First-principles data

Task: estimate the PET-OMat-S+D3(BJ) (machine-learned potential) result for rhombohedral SrAsH in R3m, #160 (+1.5% biaxial strain in the (0001) plane).
Answer: strain-induced change in total energy 2.039 meV per atom and average in-plane stress (tensile positive) 0.965 GPa